Computed values

formula & space group & theory & shear modulus [GPa] & Young's modulus [GPa] \\
\hline
NaS$_{2}$Ta & P6$_{3}$/mmc, #194 & r2SCAN & 57 & 141 \\
Mn2Al2Si & P4/nmm & r2SCAN & 82 & 203 \\
BT2 & Pnma, #62 & r2SCAN & 30 & 77 \\
magnesium bismuthate & P4$_{2}$/mnm, #136 & r2SCAN & 70 & 181 \\
Au$_{2}$C$_{2}$SiTi$_{4}$ & R3m, #160 & r2SCAN & 84 & 214 \\
lead hafnium oxide & Pnma, #62 & r2SCAN & 35 & 91 \\
Cu$_{8}$Mo$_{3}$Te$_{16}$W & P-4m2, #115 & r²SCAN+rVV10 & 18 & 44 \\
Cu$_{13}$NiO$_{8}$ & Cm, #8 & r2SCAN & 8 & 24 \\
SrAl3 & Cmcm & r2SCAN & 33 & 82 \\
GeSeU$_{2}$ & C2/c, #15 & r²SCAN+D4 & 44 & 110 \\
O$_{2}$Ra & I4/mmm, #139 & r²SCAN+rVV10 & 38 & 99 \\
TeZr$_{3}$ & P4$_{2}$/n, #86 & r2SCAN & 42 & 113 \\
half-Heusler NiSbZr & - & r2SCAN & 61 & 158 \\
BaCNb$_{2}$O$_{3}$ & I4/mmm, #139 & r2SCAN & 90 & 230 \\
MnFeB2 & Pmc21 & r2SCAN & 176 & 404 \\
Cd2Zr3O8 & C2/m & r2SCAN & 36 & 99 \\